[RPBE ΔSCF on r²SCAN+rVV10 geometries] distorted cubic TaN(100) without adsorbates, surface Ta atom (bonded to 5 N, and to 2 C of the adsorbate; 0.7 Å below the adsorbate-free surface's top heavy atom) beside intact adsorbed CoCp2, coverage 0.65 × 10¹⁴ cm⁻² (remark: its lab check passed, but had no case like this; the thin slab distorts; the surface is metastable, as it has a lower form; partly dissociated, with a bond stretched by over 18%; the slab is probably too thin, so it may be 0.4 eV off; its calibration, in a metal, may not carry over): core-level Ta 4f7/2 binding energy (from the Fermi level, calibrated to one measured line) = 23.80 eV
[PBEsol ΔSCF on r²SCAN+rVV10 geometries] bare (0001) surface of α-Al2O3, Ta atom (bonded to 4 N, and to O of the surface) of intact adsorbed Ta(NtBu)(NEt2)3, coverage 0.73 × 10¹⁴ cm⁻² (remark: its lab check passed, but had no case like this; partly dissociated, with a bond stretched by over 18%; its calibration, in a metal, may not carry over; less sure for a transition metal in a compound): core-level Ta 4f7/2 binding energy (from the vacuum level of the adsorbate-free surface, calibrated to one measured line) = 29.62 eV
[r²SCAN ΔSCF on r²SCAN+rVV10 geometries] bare Ta(110) surface, surface Ta atom (bonded to H and 10 Ta, and to Si of the adsorbate; 0.1 Å above the adsorbate-free surface's top heavy atom; Ta-Ta 2.82 to 3.37 Å, Ta-adsorbate Si 2.84 Å) beside reacted SiH3(NiPr2) (split into C6H14NSi (on Ta) and 3 × H (on Ta)), coverage 0.81 × 10¹⁴ cm⁻² (remark: its lab check passed, but had no case like this; other products may be lower): core-level Ta 4f7/2 binding energy (from the Fermi level, calibrated to one measured line) = 22.19 eV, core-level Ta 4f7/2 binding-energy shift (relative to the substrate's own line) = 0.62 eV, initial-state part of the Ta 4f7/2 shift (relative to the substrate's own line) = 0.72 eV, final-state (screening) part of the Ta 4f7/2 shift (relative to the substrate's own line) = -0.10 eV